First-principles data

* Cd3 Mg2 O6 Zn1 (C2/m, monoclinic): DFT-r2SCAN average volume per atom 11.2 Å³ per atom